Al$_{4}$TeSe$_{2}$S (P3m1, trigonal) by PBE+D3(BJ) => electron effective mass 0.56 m₀
Cd$_{2}$Zn$_{3}$Se$_{2}$Te$_{3}$ (R3m, rhombohedral) by PBEsol (remark: doubtful: the gap is so narrow that the bands may be inverted) => electron effective mass 0.07 m₀
In$_{2}$SeS (P$\bar{6}$m2, hexagonal) by PBE+D3(BJ) => electron effective mass 0.10 m₀
KNbS3 (R3m) by PBE (remark: doubtful: the gap is so narrow that the bands may be inverted) => electron effective mass 0.43 m₀
Na$_{2}$La$_{2}$Ti$_{3}$O$_{10}$ (I4/mmm, tetragonal) by r²SCAN => electron effective mass 0.64 m₀
NaBiO2 (R-3m) by r²SCAN => electron effective mass 0.36 m₀
CdSnO2 (P4mm) by PBE+D3 => electron effective mass 0.43 m₀
h-BN (P63/mmc), -2% biaxial strain in the (0001) plane by rVV10 => electron effective mass 0.55 m₀
Cs$_{2}$Pb$_{2}$Cl$_{3}$Br$_{3}$ (P$\bar{4}$m2, tetragonal) by PBEsol => electron effective mass 0.25 m₀
Zn$_{2}$STe (R3m, rhombohedral), biaxially strained by +1.6% in the (0001) plane by PBEsol => electron effective mass 0.11 m₀
MgZn$_{3}$O$_{4}$ (P3m1, trigonal), biaxially strained by -1.2% in the (11$\bar{2}$0) plane by AM05 => electron effective mass 0.22 m₀
LiC (Immm, orthorhombic), biaxially strained by -1.5% in the (100) plane by PBEsol => electron effective mass 0.56 m₀
SnGe$_{3}$S$_{2}$Se$_{2}$ (Pm, monoclinic) by rVV10 => electron effective mass 0.38 m₀
Ge$_{3}$Si$_{5}$ (Amm2, orthorhombic) by PBE => electron effective mass 0.34 m₀
In$_{4}$SeS$_{3}$ (Pm, monoclinic), sheared by +2.4% between the [001] and [010] axes by MS2 (remark: doubtful: the k-points may have missed a band edge, or a crossing of bands) => electron effective mass 0.35 m₀
SbAlSe2Te (R3m) by r²SCAN => electron effective mass 0.24 m₀
HfGeSi$_{2}$O$_{8}$ (P3m1, trigonal) by PBEsol => electron effective mass 0.67 m₀
RbCdGeAs$_{2}$ (P$\bar{1}$, triclinic), -2.4% strain applied along the [100] axis by PBE => electron effective mass 0.37 m₀
Li5TaO5 (C2/m) by PBE (remark: doubtful) => electron effective mass 0.95 m₀
WMoSe2Te2 (Imm2), +1% uniaxial strain along [001] by PBE => electron effective mass 0.52 m₀
HfCl$_{4}$ (P2/c, monoclinic) by rev-vdW-DF2 => electron effective mass 2.30 m₀
moissanite-6H (SiC) by PBE => electron effective mass 0.50 m₀ [observed: electron mass 0.69 m_e (6H)]
NaSb (P21/c), -2.4% biaxial strain in the (100) plane, other dimensions held by r²SCAN => electron effective mass 0.29 m₀
WGeO$_{4}$ (Pnna, orthorhombic), biaxially strained by +1% in the (010) plane by mBJ => electron effective mass 1.43 m₀